DFT results

| Compound | System | Functional | Remark | Log10 of the equilibrium fractional coverage by the intact molecule, ignoring reactions (250 °C) |
|---|---|---|---|---|
| methylated amorphous SiO₂ as a model for SiOCH, with 2.8 Si–CH₃ nm⁻² and 1.4 OH nm⁻² | (benzene)(1,3-cyclohexadiene)ruthenium adsorbed on a full inhibitor layer of (dimethylamino)trimethylsilane (bound by SiMe3(NMe2) + H* → SiC3H9* + C2H7N; 0.7 per nm²), 1.45 nm² cell, gas at 10 Pa | transition-state theory on optB88-vdW//r²SCAN+rVV10 | not checked against measurements; one patch of a glass that a learned potential made; the slab may have a lower form; with estimated vibrations | -6.9 |